Simulation summary

At the r²SCAN on HSE06 geometries level, Mg_Si–v_N in β-silicon nitride (S = 1/2 center of charge -2 and roughly Cs symmetry, on the N site coordinated by 3 Si at 1.73 Å on average) shows a sum of Mg atomic spin populations of 0.08 electrons, a sum of N atomic spin populations of 0.27 electrons and a sum of Si atomic spin populations of 0.65 electrons.